Computed values

MoPt5Cu4 (space group P4/mmm), (110) surface, 3.9 Å film / r²SCAN / γ<sub>surf</sub> 2.17 J/m2